crystal & space group & method & enthalpy of mixing ΔH_mix from the F-43m end members NaSrAs and NaBaAs [meV per atom] \\
\hline
ordered NaBa0.5Sr0.5As & P-4m2, tetragonal & PET-OMat-S+D3(BJ) (machine-learned potential) & 5.732 \\